Calculated properties

formula	symmetry	method	result
ThOsTe<sub>3</sub>	No. 63	r2SCAN	cell volume per atom 25.8 Å^3/atom
SrRuBH	No. 129	r2SCAN	cell volume per atom 16.5 Å^3/atom
Bi<sub>2</sub>O<sub>2</sub>S	No. 58	r2SCAN	formation energy from the elements -1.04 eV/atom
CsLaGeTe<sub>4</sub>	No. 4	r2SCAN	formation energy from the elements -1.08 eV/atom